Calculated properties

Calculations on the band of the antisymmetric Si-O stretch of O bonded to two Si (one mode per cell) at the reacting site before the step O-SiMe3* + AlMe2(OiPr) → O-AlMe(OiPr)* + SiMe4 (earlier: SiMe3(NMe2) binds at O-H and loses NMe2 as HNMe2) on hydroxylated α-cristobalite SiO$_2$(101) (single silanols, 4.9 OH/nm²) (in-plane cell area of 1.6 nm²) with r2SCAN+rVV10 (remark: not checked against measurements) yield an absolute IR intensity A per cell (E-field perpendicular to the surface) of 340 km/mol.
Calculations on the band of the rock of NH2 bonded to two Si (one mode per cell) at the reacting site after the step N-H* + MoF6 → N-MoF5* + HF on β-Si3N4(0001) with 6.0 NH2 and 6.0 NH per nm² (1.5 nm² cell) with DFT (PBEsol) (remark: not checked against measurements; other bonds also changed, which the equation doesn't show; the product may have lower forms; rough, from few k-points) yield an in-plane IR intensity per cell (x + y) of 26 km/mol.
Calculations on the band of the scissor of SiH2 bonded to C and Ge (one mode per cell) at the reacting site after the step SiH3CH3(g) → SiH2CH3* + H* (at the two atoms of one dimer (bare Si and bare Ge)) on clean 2×1-reconstructed Si(001) surface (in-plane cell area of 2.4 nm²) with DFT (PBEsol) (remark: not checked against measurements; the product may have lower forms) yield an absolute IR intensity A per cell (E-field perpendicular to the surface) of 1.8 km/mol.